AlSiTi (space group P3₂12, no. 153)
functional: hybrid DFT (HSE06)
density of states within about 0.2 eV of the Fermi level: 0.470 states/eV per atom

H₆LaNaOs (space group F4̄3m, no. 216)
functional: PBEsol+D3(BJ)
static dielectric constant: 12

CuGeAsSe (space group R3m)
functional: DFT (PBEsol)
lowest optical phonon at the zone centre (negative if imaginary): 52.42 cm⁻¹

Cu₃Mo (space group Pmmn, no. 59)
functional: SevenNet-0 (machine-learned potential)
volume: 13 Å³ per atom

As₄Ga₅P (space group R3m, no. 160)
functional: DFT (PBEsol)
formation energy: -0.3 eV per atom

Cl₆KRbSn (space group P3m1, no. 156)
functional: DFT (r2SCAN)
remark: doubtful: the cell and its end members may not have kept one structure
energy of mixing from Rb2SnCl6 and K2SnCl6 in the P-3m1 structure: 0.119 meV/atom

AuO₂Sc₂ (space group I4/mmm, no. 139)
functional: OFR2
formation energy: -2.6 eV per atom

In₂IrRh (space group Pmmm, no. 47)
functional: LDA (VWN)
density of states within about 0.2 eV of the Fermi level: 0.323 states/eV per atom
mean Fermi velocity: 6.386 10⁵ m/s

Ag₅Sn (space group C2, no. 5)
functional: DFT (r2SCAN)
lowest optical phonon at the zone centre (negative if imaginary): 63.86 cm⁻¹

GaNbO₄ (space group C2/m, no. 12), +4.5% biaxial strain parallel to (010)
functional: PET-MAD-S 1.6 (machine-learned potential)
lowest optical phonon at the zone centre (negative if imaginary): 102.8 cm⁻¹

AlInSe2 (space group P4/mmm)
functional: r²SCAN+SOC
volume: 23 Å³ per atom

MnAu2Ga (space group Fm-3m)
functional: MACE-MPA-0 (machine-learned potential)
shear modulus (Hill average): 15.88 GPa
Young's modulus (Hill average): 45.59 GPa
elastic constant C11: 122.0 GPa
elastic constant C12: 115.6 GPa
elastic constant C44: 38.99 GPa
Poisson's ratio (Hill average): 0.435

SnS2 (space group I-42d)
functional: SevenNet-0 (machine-learned potential)
volume: 31 Å³ per atom

CuSbSn₂ (space group R3̄m, no. 166)
functional: DFT (PBEsol)
density of states within about 0.2 eV of the Fermi level: 0.480 states/eV per atom
mean Fermi velocity: 9.407 10⁵ m/s
Drude plasma energy (mean over directions): 8.385 eV
Drude plasma energy (along c): 9.405 eV
resistivity times mean free path, ρλ (mean over directions): 8.156 10⁻¹⁶ Ω m²
resistivity times mean free path, ρλ (in the basal plane): 9.224 10⁻¹⁶ Ω m²

PbSn (space group R3̄m, no. 166)
functional: DFT (r2SCAN)
volume: 39 Å³ per atom

Pt₃V (space group Pm3̄m, no. 221), under uniaxial strain of +1.5% in the [001] direction
functional: hybrid DFT (HSE06)
density of states within about 0.2 eV of the Fermi level: 0.458 states/eV per atom
spin polarisation near the Fermi level: 51.31 %
largest spin moment on one atom: 1.940 μB
energy relative to the unstrained cell: 2.516 meV/atom
uniaxial stress, positive in tension: 3.834 GPa
observed: unstrained Pt3V (phase not stated): ordered moment = 1 μB (for V, 1.7 K, atomically ordered)